Computed values

Calculations on Sc4Zr2Pd5Pt (C2/m) with PET-OMat-S (machine-learned potential) yield a VRH shear modulus G of 36.47 GPa, a modulus of elasticity (Hill average) of 99.06 GPa, an ω_max(Γ) of the simulation cell of 215.2 cm⁻¹, a Poisson's ratio (Voigt–Reuss–Hill average) of 0.358, an aggregate compressional wave velocity VP of 4.575 km/s and a transverse elastic wave velocity in the polycrystal of 2.150 km/s. With optB86b-vdW, we obtain for B₂Al₅As₄Sb₃ (R3m) (remark: doubtful: it includes the strain energy of another functional's geometry) a formation enthalpy of -0.01 eV per atom. With HSE03, we obtain for LaIr₂B₂N (I4/mmm) (+1.6% strain applied along the [001] axis) a theoretical band gap of 0.00 eV. Calculations on beta-lithium aluminide ((110) in-plane biaxial strain of +1.5%) with rev-vdW-DF2 yield a cell volume per atom of 16.5 Å³ per atom.